First-principles data

## cubic yttrium sesquioxide (space group Ia-3), Hᵢ defect, charge state +1
r²SCAN results
remark: such values missed their lab check, which had only other elements
Y 3d binding energy shift relative to defect-free bulk in the initial-state approximation (single atom 2.3 Å from the defect centre): 0.32 eV
ΔEB(Y 3d) relative to the perfect crystal (initial state, mean of 2 atoms 2.7 Å from the defect centre): 0.38 eV
ΔEB(Y 3d) relative to the perfect crystal (initial state, mean of 2 atoms 3.1 Å from the defect centre): 0.26 eV
Y 3d binding energy shift relative to defect-free bulk in the initial-state approximation (single atom 3.2 Å from the defect centre): 0.24 eV
Y 3d binding energy shift relative to defect-free bulk in the initial-state approximation (single atom 3.7 Å from the defect centre): 0.54 eV